LaCu4Fe3O12 in No. 204 by r2SCAN+U => density 6.35 g/cm³, energy above competing phases 135 meV/atom
LiCuTa2S4 in Pnnm by r2SCAN+rVV10 => density 7.63 g/cm³, energy above competing phases 85 meV/atom, cohesive energy 5.49 eV/atom
LaMnSiN in No. 129 by r²SCAN => density 6.05 g/cm³, energy above competing phases 27 meV/atom, cohesive energy 5.18 eV/atom, states at Fermi level 0.17 per eV per atom
SrSiO3 in Pnma by r²SCAN => density 3.74 g/cm³, cohesive energy 6.20 eV/atom [lab value: SrSiO3 (monoclinic, C2/c): density = 3.65 g/cm³]
Eu2Pd5AuH in No. 38 by r²SCAN => density 11.33 g/cm³, energy above competing phases 31 meV/atom, cohesive energy 4.00 eV/atom, states at Fermi level 1.06 per eV per atom
Li3PaO4 in No. 139 by r²SCAN => density 6.15 g/cm³, cohesive energy 5.71 eV/atom
K2Sr2Ir2O9 in P-3m1 by r²SCAN => density 6.05 g/cm³, cohesive energy 4.70 eV/atom
GdCoSi in No. 129 by r²SCAN => density 7.71 g/cm³, energy above competing phases -39 meV/atom, cohesive energy 5.14 eV/atom, states at Fermi level 0.53 per eV per atom
KLiF2 in No. 15 by r²SCAN => density 2.47 g/cm³, energy above competing phases 33 meV/atom, cohesive energy 4.06 eV/atom
CuSe2Br6 in No. 2 by r2SCAN+rVV10 => density 4.43 g/cm³, energy above competing phases 23 meV/atom, cohesive energy 2.25 eV/atom
La8Mg3Al2Si7 in Pm by r2SCAN+rVV10 => density 4.72 g/cm³, energy above competing phases 38 meV/atom, cohesive energy 4.70 eV/atom, states at Fermi level 0.42 per eV per atom
Rb3MnO4 in No. 11 by PBE => density 3.73 g/cm³, cohesive energy 4.04 eV/atom